Cu at the Σ5 (310)[001] symmetric tilt grain boundary in bcc Mo, substituting for Mo, 6.37 solute atoms per nm²; r2SCAN (remark: the solute changed the boundary's structure); shortest copper-molybdenum distance: 2.51 angstrom; Cu solute Bader net charge: -0.69 e; grain boundary expansion relative to the clean boundary, measured along the boundary normal: -0.43 angstrom